Simulation summary

[HSE06 on r²SCAN geometries] a-InGaZnO4 at a low density of 4.75 g/cm³, O atom (bonded to 2 In and 1 Ga at 1.81 to 2.22 Å), quenched structure 8, no defects (remark: such values missed their lab check; a learned potential made the glass; the sign means little, as η is near 1): C_Q(¹⁷O) = -5.56 MHz
[r²SCAN with semicore states] amorphous In-Ga-Zn oxide (In:Ga:Zn = 2:1:2), O atom (bonded to 2 In and 1 Ga at 1.88 to 2.15 Å), defect-free, quenched sample 1 (remark: such values missed their lab check; a learned potential made the glass): C_Q(¹⁷O) = 4.06 MHz
[HSE06 on r²SCAN geometries] amorphous In-Ga-Zn oxide (In:Ga:Zn = 3:1:2), O atom (bonded to 1 In, 1 Ga and 2 Zn; 3.16 Å from the defect) at an O vacancy holding one H (charge -1; as H on metal; the missing O was bonded to 2 In, 1 Ga and 1 Zn; nearest metals Ga at 1.9 Å, Zn at 1.9 Å, In at 2.1 Å, In at 2.3 Å and In at 3.7 Å) (remark: such values missed their lab check; a learned potential made the glass; metals trap two of the electrons, and in HSE06 such forms are almost never as stable as charge +1; the sign means little, as η is near 1): C_Q(¹⁷O) = 3.19 MHz
[r2SCAN] amorphous oxide of In and Zn in the atomic ratio 1:3, O atom (bonded to 1 In and 3 Zn; 3.41 Å from the defect) at interstitial H (charge -1; as a hydroxyl; nearest metals Zn at 2.2 Å, Zn at 2.4 Å, Zn at 2.4 Å, Zn at 2.4 Å and Zn at 2.4 Å) (remark: such values missed their lab check; a learned potential made the glass; it may ionize in a larger cell; metals trap two of the electrons, and in HSE06 such forms are almost never as stable as charge +1): C_Q(¹⁷O) = 2.31 MHz, asymmetry parameter η of the electric field gradient tensor = 0.35
[r2SCAN] amorphous In-Ga oxide (In:Ga = 1:5), O atom (bonded to 3 Ga; 2.65 Å from the defect) at an O vacancy (charge 0; the missing O was bonded to 3 Ga; nearest metals Ga at 1.5 Å, Ga at 1.8 Å, Ga at 2.1 Å, Ga at 3.2 Å and Ga at 3.5 Å) (remark: such values missed their lab check; a learned potential made the glass): C_Q(¹⁷O) = 6.69 MHz, asymmetry parameter η of the electric field gradient tensor = 0.58
[LAK on r²SCAN geometries] non-crystalline In–Ga–Zn oxide with [In]:[Ga]:[Zn] = 1:1:2, O atom (bonded to 2 In and 2 Zn; 3.26 Å from the defect) at interstitial H (charge -1; as H on metal; nearest metals Zn at 1.7 Å, In at 2.0 Å, Zn at 2.5 Å, Ga at 3.1 Å and Zn at 3.1 Å) (remark: such values missed their lab check; a learned potential made the glass; usually not the lowest form at this charge): C_Q(¹⁷O) = -3.70 MHz
[LAK on r²SCAN geometries] amorphous oxide of Ga and Zn in the atomic ratio 2:1, O atom (bonded to 3 Ga at 1.85 to 1.97 Å), quenched structure 2, no defects (remark: such values missed their lab check; a learned potential made the glass): C_Q(¹⁷O) = 4.78 MHz
[HSE06 on r²SCAN geometries] non-crystalline In–Ga–Zn oxide with [In]:[Ga]:[Zn] = 2:2:1, O atom (bonded to 2 In, 1 Ga and 1 Zn; to 1 In, 1 Ga and 1 Zn without the defect; 3.89 Å from the defect) at interstitial H (charge -1; as a hydroxyl; nearest metals Ga at 2.5 Å, In at 2.7 Å, Ga at 3.2 Å, In at 3.2 Å and Ga at 3.5 Å) (remark: such values missed their lab check; a learned potential made the glass; it may ionize in a larger cell; metals trap two of the electrons, and in HSE06 such forms are almost never as stable as charge +1; includes a lasting rearrangement of the glass): C_Q(¹⁷O) = 3.53 MHz
[LAK on r²SCAN geometries] non-crystalline In–Ga–Zn oxide with [In]:[Ga]:[Zn] = 1:2:1, O atom (bonded to 1 In, 1 Ga and 1 Zn; 2.87 Å from the defect) at an O vacancy (charge 0; the missing O was bonded to 3 Ga; nearest metals Ga at 1.6 Å, Ga at 1.6 Å, Ga at 2.4 Å, Ga at 3.2 Å and Zn at 3.4 Å) (remark: such values missed their lab check; a learned potential made the glass): C_Q(¹⁷O) = 4.42 MHz
[LAK on r²SCAN geometries] amorphous In-Ga-Zn oxide (In:Ga:Zn = 3:1:1), O atom (bonded to 2 In and 2 Zn at 2.06 to 2.17 Å), defect-free, quenched sample 4 (remark: such values missed their lab check; a learned potential made the glass): C_Q(¹⁷O) = 3.14 MHz
[r²SCAN with semicore states] amorphous oxide of In and Ga in the atomic ratio 1:1, O atom (bonded to 1 In and 2 Ga at 1.87 to 2.29 Å), quenched structure 3, no defects (remark: such values missed their lab check; a learned potential made the glass): C_Q(¹⁷O) = 5.44 MHz
[r2SCAN] amorphous form of In2O3, O atom (bonded to 3 In at 2.06 to 2.13 Å), quenched structure 4, no defects (remark: such values missed their lab check; a learned potential made the glass): C_Q(¹⁷O) = 5.30 MHz, asymmetry parameter η of the electric field gradient tensor = 0.55
[LAK on r²SCAN geometries] amorphous oxide of In and Zn in the atomic ratio 1:1, O atom (bonded to 2 In and 2 Zn; 2.80 Å from the defect) at interstitial H (charge -1; as H on metal; nearest metals In at 1.8 Å, In at 2.0 Å, In at 2.9 Å, In at 2.9 Å and In at 3.0 Å) (remark: such values missed their lab check; a learned potential made the glass; usually not the lowest form at this charge): C_Q(¹⁷O) = -1.29 MHz
[LAK on r²SCAN geometries] non-crystalline In–Ga–Zn oxide with [In]:[Ga]:[Zn] = 5:1:3, O atom (bonded to 2 In and 2 Ga; 3.30 Å from the defect) at interstitial H (charge -1; as a hydroxyl; nearest metals In at 2.4 Å, In at 2.6 Å, In at 2.6 Å, Ga at 2.7 Å and In at 3.0 Å) (remark: such values missed their lab check; a learned potential made the glass; the structure isn't a minimum in HSE06; it may ionize in a larger cell; metals trap two of the electrons, and in HSE06 such forms are almost never as stable as charge +1): C_Q(¹⁷O) = -2.14 MHz
[LAK on r²SCAN geometries] non-crystalline In–Ga–Zn oxide with [In]:[Ga]:[Zn] = 5:1:6, O atom (bonded to 1 In, 1 Ga and 1 Zn; 2.75 Å from the defect) at interstitial H (charge +1; as a hydroxyl; nearest metals Zn at 2.5 Å, Zn at 2.6 Å, In at 2.6 Å, In at 2.6 Å and In at 2.8 Å) (remark: such values missed their lab check; a learned potential made the glass): C_Q(¹⁷O) = 3.73 MHz
[LAK on r²SCAN geometries] amorphous In-Ga-Zn oxide (In:Ga:Zn = 2:1:1), O atom (bonded to 1 In, 1 Ga and 1 Zn; 2.67 Å from the defect) at interstitial H (charge +1; as a hydroxyl; nearest metals In at 2.6 Å, In at 2.8 Å, In at 2.8 Å, In at 3.0 Å and Ga at 3.1 Å) (remark: such values missed their lab check; a learned potential made the glass): C_Q(¹⁷O) = 5.20 MHz